DFT results

Pd2Ba2CsSi15 [Imma] by Meep, on r²SCAN → ER of the wire-grid polarizer (WGP) at 365 nm 43.2 dB, WGP transmission T (λ = 365 nm) 62 %
Pb2Nd2Ca4CO [P4/mmm], gap: HSE06, wavelength: 365, period: 100, width: 30, height: 150 by Meep, on r²SCAN → ER of the wire-grid polarizer (WGP) at 365 nm 33.9 dB, WGP transmission T (λ = 365 nm) 64 %
TmGeO [P63mc] by Meep, on r²SCAN with the gap of HSE06 → ER of the wire-grid polarizer (WGP) at 365 nm 38.5 dB, WGP transmission T (λ = 365 nm) 58 %
Os2RuZr6 [I4/mcm], gap: HSE06, wavelength: 365, period: 100, width: 30, height: 150 by an index that was given by hand (remark: with an index that was given by hand) → ER of the wire-grid polarizer (WGP) at 365 nm 39.5 dB, WGP transmission T (λ = 365 nm) 63 %, n (film, λ = 365 nm) 3.30, Im(ñ) of the film at 365 nm 2.62
W4Re3CN2 [P3m1] by Meep, on r²SCAN → ER of the wire-grid polarizer (WGP) at 365 nm 56.8 dB, WGP transmission T (λ = 365 nm) 56 %
ordered TlScTe1.5Se0.5 [R-3m], gap: own, wavelength: 365, period: 100, width: 30, height: 150 by Meep, on r²SCAN → ER of the wire-grid polarizer (WGP) at 365 nm 44.0 dB, WGP transmission T (λ = 365 nm) 61 %
W12Si23Bi4As [I4/mmm] by Meep, on r²SCAN → ER of the wire-grid polarizer (WGP) at 365 nm 46.9 dB, WGP transmission T (λ = 365 nm) 60 %
RhScLiSb [F-43m], gap: HSE06, wavelength: 365, period: 100, width: 30, height: 150 by Meep, on PBEsol with the gap of HSE06 → ER of the wire-grid polarizer (WGP) at 365 nm 42.6 dB, WGP transmission T (λ = 365 nm) 61 %